- Si(100)-(2×1), with one NH2 and one H on each dimer, and every NH2 on the same side of the row, band of the Si-H stretch of SiH bonded to three Si (2 modes per cell) at the reacting site before the step N-H* + MoO2Cl2 → N-MoO2Cl* + HCl, 1.2 nm² cell: DFT-PBEsol (remark: not checked against measurements) infrared intensity (per cell, field normal to the surface) 35 km/mol
- amorphous SiO2 with a surface OH density of 4.1 nm⁻², band of the O-H stretch of hydrogen-bonded OH bonded to Si (2 modes per cell) at the reacting site after the step O-H* + Si(nPr)(OMe)3 → O-Si(nPr)(OMe)2* + MeOH, A_cell = 1.5 nm²: DFT-PBEsol (remark: not checked against measurements; one small patch, and a learned potential made the glass; the product may have lower forms; rough, from few k-points) infrared intensity (per cell, summed over both in-plane directions) 2300 km/mol